First-principles data

compound & system & theory & remark & result \\
\hline
amorphous InGaZnO$_4$ quenched at 270 K/ps & In atom (neighbours O at 2.04, 2.09 and 2.30 Å; nearest metal Zn at 3.12 Å; 2.88 Å from the defect) with the most spin in its sphere at an O vacancy holding one H (charge 0; as H on metal; the missing O was bonded to 1 In, 1 Ga and 2 Zn; nearest metals Ga at 1.9 Å, Zn at 2.4 Å, Zn at 2.5 Å, In at 2.9 Å and Ga at 3.4 Å) & HSE06 on r²SCAN geometries & a learned potential made the glass; this form is never the stable one in HSE06 & net s spin on the atom (in its PAW sphere) 0.227 electrons; net p spin on the atom (in its PAW sphere) 0.108 electrons; net d spin on the atom (in its PAW sphere) -0.003 electrons \\
amorphous In-Ga mixed oxide with a molar In-to-Ga ratio of 1:5 & Ga atom (neighbours O at 1.81, 1.84 and 1.87 Å; nearest metal Ga at 2.80 Å; 1.69 Å from the defect) with the most spin in its sphere at an O vacancy (charge +1; the missing O was bonded to 3 Ga; nearest metals Ga at 1.7 Å, Ga at 1.9 Å, Ga at 2.3 Å, In at 3.5 Å and Ga at 3.7 Å) & LAK on r²SCAN geometries & a learned potential made the glass; this form is never the stable one in HSE06 & net s spin on the atom (in its PAW sphere) 0.065 electrons; net p spin on the atom (in its PAW sphere) 0.096 electrons; net d spin on the atom (in its PAW sphere) 0.015 electrons \\
amorphous In-Ga-Zn-O (In:Ga:Zn = 5:1:6) & In atom (neighbours O at 2.07, 2.15, 2.17, 2.20, 2.28 and 2.30 Å; nearest metal Zn at 2.90 Å; 3.91 Å from the defect) at interstitial H (charge 0; as H on metal; nearest metals Zn at 1.6 Å, Zn at 1.8 Å, Zn at 2.4 Å, Zn at 3.2 Å and Zn at 3.3 Å) & LAK on r²SCAN geometries & a learned potential made the glass; the structure isn't a minimum in HSE06; this form is never the stable one in HSE06 & net s spin on the atom (in its PAW sphere) -0.002 electrons; net p spin on the atom (in its PAW sphere) -0.001 electrons; net d spin on the atom (in its PAW sphere) 0.001 electrons \\
amorphous In-Ga-Zn-O (In:Ga:Zn = 1:3:2) & O atom (neighbours Ga at 1.92 Å (which has 3 O), Zn at 2.01 Å (5 O), Zn at 2.07 Å (4 O), In at 2.26 Å (6 O); 3.02 Å from the defect) at an O vacancy holding one H (charge 0; as H on metal; the missing O was bonded to 1 In, 1 Ga and 1 Zn; nearest metals Zn at 1.8 Å, Ga at 1.8 Å, In at 2.5 Å, Ga at 3.1 Å and Zn at 3.2 Å) & LAK on r²SCAN geometries & a learned potential made the glass; this form is never the stable one in HSE06 & net s spin on the atom (in its PAW sphere) 0.007 electrons; net p spin on the atom (in its PAW sphere) 0.054 electrons \\
amorphous In-Ga-Zn-O (In:Ga:Zn = 2:1:1) & Zn atom (neighbours O at 1.87, 1.88 and 1.99 Å; nearest metal Ga at 2.98 Å; 1.96 Å from the defect) at an O vacancy (charge +1; the missing O was bonded to 1 Ga and 2 Zn; nearest metals Ga at 1.8 Å, Zn at 2.0 Å, Zn at 2.8 Å, Zn at 3.0 Å and Zn at 3.3 Å) & DFT-r2SCAN & a learned potential made the glass; this form is never the stable one in HSE06 & net s spin on the atom (in its PAW sphere) 0.005 electrons; net p spin on the atom (in its PAW sphere) 0.023 electrons; net d spin on the atom (in its PAW sphere) 0.023 electrons \\
Ga$_2$O$_3$ in the amorphous state & Ga atom (neighbours O at 1.88, 1.91, 1.95, 1.95 and 2.06 Å; nearest metal Ga at 2.87 Å; 3.17 Å from the defect) at interstitial H (charge 0; as unbonded H; nearest metals Ga at 2.6 Å, Ga at 2.9 Å, Ga at 2.9 Å, Ga at 2.9 Å and Ga at 3.0 Å) & LAK on r²SCAN geometries & a learned potential made the glass; the structure isn't a minimum in HSE06; this form is never the stable one in HSE06 & net s spin on the atom (in its PAW sphere) -0.001 electrons; net p spin on the atom (in its PAW sphere) -0.001 electrons; net d spin on the atom (in its PAW sphere) 0.000 electrons \\
amorphous Ga-Zn mixed oxide with a molar Ga-to-Zn ratio of 1:2 & O atom (neighbours Zn at 1.89 Å (which has 4 O), Zn at 1.92 Å (4 O), Zn at 1.95 Å (4 O); 2.45 Å from the defect) at an O vacancy (charge +1; the missing O was bonded to 2 Ga and 2 Zn; nearest metals Ga at 1.7 Å, Zn at 2.4 Å, Zn at 2.7 Å, Ga at 2.9 Å and Zn at 3.3 Å) & HSE06 on r²SCAN geometries & a learned potential made the glass; it may ionize in a larger cell; this form is never the stable one in HSE06 & net s spin on the atom (in its PAW sphere) 0.005 electrons; net p spin on the atom (in its PAW sphere) 0.044 electrons \\
amorphous In-Zn mixed oxide with a molar In-to-Zn ratio of 1:2 & H atom (neighbours Zn at 1.66 Å (which has 3 O), Zn at 1.80 Å (4 O); nearest O at 2.38 and 2.61 Å) at interstitial H (charge 0; as H on metal; nearest metals Zn at 1.7 Å, Zn at 1.8 Å, Zn at 2.5 Å, Zn at 3.1 Å and In at 3.3 Å) & HSE06 on r²SCAN geometries & a learned potential made the glass; the structure isn't a minimum in HSE06; this form is never the stable one in HSE06 & net s spin on the atom (in its PAW sphere) 0.128 electrons \\
amorphous In-Ga-Zn-O (In:Ga:Zn = 1:1:2) & In atom (neighbours O at 2.11, 2.12, 2.13, 2.21 and 2.32 Å; nearest metal Zn at 3.10 Å; 2.49 Å from the defect) at an O vacancy (charge +1; the missing O was bonded to 2 In and 2 Zn; nearest metals Zn at 1.8 Å, In at 2.2 Å, In at 2.5 Å, Zn at 2.6 Å and Ga at 3.3 Å) & LAK on r²SCAN geometries & a learned potential made the glass; this form is never the stable one in HSE06 & net s spin on the atom (in its PAW sphere) 0.012 electrons; net p spin on the atom (in its PAW sphere) 0.008 electrons; net d spin on the atom (in its PAW sphere) 0.006 electrons \\
amorphous Ga-Zn mixed oxide with a molar Ga-to-Zn ratio of 1:5 & O atom (neighbours Zn at 1.92 Å (which has 3 O), Zn at 1.94 Å (4 O), Zn at 1.97 Å (4 O), Zn at 2.04 Å (5 O); 2.49 Å from the defect) at interstitial H (charge 0; as H on metal; nearest metals Zn at 1.8 Å, Zn at 1.8 Å, Zn at 2.6 Å, Zn at 2.7 Å and Zn at 3.1 Å) & HSE06 on r²SCAN geometries & a learned potential made the glass; the structure isn't a minimum in HSE06; this form is never the stable one in HSE06 & net s spin on the atom (in its PAW sphere) 0.003 electrons; net p spin on the atom (in its PAW sphere) 0.154 electrons \\
amorphous Ga-Zn oxide (Ga:Zn = 2:1) & O atom (neighbours Ga at 1.88 Å (which has 4 O), Ga at 1.93 Å (3 O), Zn at 2.10 Å (5 O), Zn at 2.19 Å (4 O); 2.89 Å from the defect) at an O vacancy holding one H (charge 0; as H on metal; the missing O was bonded to 2 Ga and 1 Zn; nearest metals Ga at 1.7 Å, Ga at 2.1 Å, Zn at 2.2 Å, Ga at 3.1 Å and Ga at 3.3 Å) & DFT-r2SCAN & a learned potential made the glass; it may ionize in a larger cell; this form is never the stable one in HSE06 & net s spin on the atom (in its PAW sphere) 0.009 electrons; net p spin on the atom (in its PAW sphere) 0.053 electrons \\
amorphous In-Ga mixed oxide with a molar In-to-Ga ratio of 1:1 & Ga atom (neighbours O at 1.83, 1.84 and 1.88 Å; H at 1.58 Å; nearest metal Ga at 2.97 Å; 1.58 Å from the defect) at an O vacancy holding one H (charge 0; as H on metal; the missing O was bonded to 2 In and 1 Ga; nearest metals Ga at 1.8 Å, In at 2.3 Å, In at 2.6 Å, In at 3.7 Å and In at 3.7 Å) & HSE06 on r²SCAN geometries & a learned potential made the glass; it may ionize in a larger cell; this form is never the stable one in HSE06 & net s spin on the atom (in its PAW sphere) 0.009 electrons; net p spin on the atom (in its PAW sphere) 0.011 electrons; net d spin on the atom (in its PAW sphere) 0.001 electrons \\